Simulation summary

When monoclinic Mg2TaN3 (space group C2/m, #12) is calculated with a fit to the RPA's screening (on r2SCAN's bands), the inverse screening length is 1.42 Å⁻¹.

We ran r2SCAN+rVV10 on trigonal SrLa2Pb2As4 (space group P-3m1, #164) and found that its heat of formation is -1.1 eV per atom.

When tetragonal HgMoO4 (space group I41/a, #88) is calculated with the Bethe-Salpeter equation (on r2SCAN's bands), the BSE-calculated electron–hole binding energy of the lowest-lying spin-singlet exciton is 0.347 eV, the splitting between the lowest singlet and the lowest bright exciton is 77 meV and the total oscillator strength of the first bright excitonic transition is 0.16 per nm³.

When rhombohedral TlIrCl6 (space group R-3, #148) is calculated with rev-vdW-DF2, the ρ_calc is 5.36 g/cm^3 and the electronic density of states at the Fermi level N(EF) is 0.179 per eV per atom.

When WMoS4 (space group P-6m2) is calculated with r2SCAN+D4, the ρ_calc is 6.21 g/cm^3 and the energy relative to the most stable decomposition products is 0 meV atom⁻¹.

When tetragonal MgGeP2 (space group P-4m2, #115) is calculated with r2SCAN with independent particles and r2SCAN's gap, at long wavelengths, the long-wavelength birefringence in the independent-particle approximation is 0.039 and the static refractive index in the independent-particle approximation is 3.06.

When AgHgNO3 (space group Imm2) is calculated with the Bethe-Salpeter equation (on r2SCAN's bands), the BSE-calculated electron–hole binding energy of the lowest-lying spin-singlet exciton is 0.565 eV, the splitting between the lowest singlet and the lowest bright exciton is 0.000 meV, the total oscillator strength of the first bright excitonic transition is 2.93 per nm³, the lowest bright exciton oscillator strength for optimally polarised light is 8.8 per nm³ and the singlet–triplet exchange splitting of the lowest exciton is 211.6 meV.

When monoclinic Lu3Ag2AuO6 (space group C2/m, #12) is calculated with r²SCAN, the ρ_calc is 9.17 g/cm^3 and the energy of cohesion is 5.73 eV per atom.

When LuZn3Ga (space group I4mm) (no spin) is calculated with r²SCAN, the heat of formation is -0.4 eV per atom.

When Sr2AlSn5 (space group P4/mmm) is calculated with r²SCAN, the heat of formation is -0.3 eV per atom.

We ran linear response in PBEsol on tetragonal BaMoOsP2 (space group I-4m2, #119) and found that its electron-phonon mass enhancement parameter λ is 0.58.

When rhombohedral Zr3ZnAl (space group R-3m, #166) is calculated with a learned potential, on a structure that the potential relaxed and DFT didn't, the volume of the MLFF-optimized structure without DFT optimization is 19.56 Å^3/atom, the MLIP formation energy (MLIP-relaxed structure, no DFT relaxation) is -0.282 eV per atom and the ΔE_MLIP vs. competing phases (MLIP-relaxed, not DFT-relaxed) is 67 meV atom⁻¹.

We ran r²SCAN on orthorhombic Li3CuO2 (space group Ibam, #72) and found that its heat of formation is -1.6 eV per atom.

We ran r²SCAN on rhombohedral Na2TiMoO6 (space group R3, #146) and found that its mean atomic volume is 11 Å^3/atom.

We ran r2SCAN+rVV10 on orthorhombic PdP4S5 (space group Pbca, #61) (remark: without LO-TO splitting) and found that its ω_max(Γ) is 496 cm-1.

We ran r²SCAN on trigonal RbK2ScV2O8 (space group P-3m1, #164) and found that its ρ_calc is 3.35 g/cm^3, its energy relative to the most stable decomposition products is -13 meV atom⁻¹ and its energy of cohesion is 5.55 eV per atom.

We ran optB86b-vdW on monoclinic NO2Cl (space group P21, #4) and found that its theoretical bandgap is 3.0 eV.

When HfBe2 (space group P63/mmc) is calculated with r2SCAN+rVV10, the ρ_calc is 8.38 g/cm^3, the energy of cohesion is 5.02 eV per atom and the electronic density of states at the Fermi level N(EF) is 0.216 per eV per atom. As measured, HfBe2 (P6/mmm) has a density of 8.322 g/cm³ (X-ray density).

We ran time-dependent r2SCAN on cubic Os2PtBe (space group F-43m, #216) and found that its position of the main maximum of −Im(1/ε) in TD-DFT is 29.3 eV.

When cubic LiMgPtCu (space group F-43m, #216) is calculated with r²SCAN, the net magnetization is 0.0 μ_B/atom.

When rhombohedral Li2MgIrSi (space group R3m, #160) is calculated with PBEsol, the intrinsic resistivity at 300 K is 11 micro-ohm cm.

We ran r2SCAN, averaged at 300 K on trigonal LiYS2 (space group P3m1, #156) and found that its mean hole effective mass mh* is 0.97 m0.

When orthorhombic GaSI (space group Pca21, #29) is calculated with HSE06+D3, the net magnetization is 0.0 μ_B/atom.

When orthorhombic BaTiB2O6 (space group Pmn21, #31) is calculated with r²SCAN, the net magnetization is 0.0 μ_B/atom.

When orthorhombic Te2O3F2 (space group Pmn21, #31) is calculated with r2SCAN+D4 (remark: without LO-TO splitting), the ω_max(Γ) is 792 cm-1.

We ran time-dependent r2SCAN on W2B7 (space group P63/mmc) and found that its position of the main maximum of −Im(1/ε) in TD-DFT is 26.2 eV.

We ran PBE with independent particles and HSE06's gap on trigonal K3ICl4 (space group P-3m1, #164) (gap: HSE06, wavelength: 589, thickness: 500) and found that its ε∞ (IPA) is 2.72.

We ran PBEsol on orthorhombic Li6NiZn2Si3 (space group Imm2, #44) and found that its ρ_calc is 3.50 g/cm^3 and its electronic density of states at the Fermi level N(EF) is 0.22 per eV per atom.

When trigonal NiSi4 (space group P3m1, #156) (spin-unpolarized) is calculated with r²SCAN, the mean atomic volume is 16 Å^3/atom.

When monoclinic RbHClF (space group Cm, #8) is calculated with r²SCAN, the bulk modulus K is 13 GPa.

When trigonal Al4Sb2O9 (space group P-3c1, #165) is calculated with r²SCAN, the mean atomic volume is 13 Å^3/atom.

When rhombohedral ScMoC2 (space group R-3m, #166) is calculated with r²SCAN, the ρ_calc is 6.17 g/cm^3, the energy relative to the most stable decomposition products is 17 meV atom⁻¹, the energy of cohesion is 6.67 eV per atom and the electronic density of states at the Fermi level N(EF) is 0.43 per eV per atom.